At the r²SCAN+rVV10 level, one Cd atom on a free-standing octahedral (1T) HfS$_{2}$ monolayer missing one S atom from the upper face and a nearest S atom from the lower face (at its landing site) shows a Bader effective charge of Cd, positive for electron loss of 0.07 e and a distance of closest approach between Cd and Hf atoms of 3.13 Å.

According to rev-vdW-DF2, one Cd atom on free-standing monolayer 1H-TaS2 with O in place of one S of the upper face (where it lands from below) has a Bader effective charge of Cd, positive for electron loss of 0.57 e, a Hirshfeld spin population of Cd, N↑ − N↓ of 0.22 Bohr magnetons, a total magnetisation of 0.3 Bohr magnetons and a distance of closest approach between Cd and S atoms of 2.75 Å.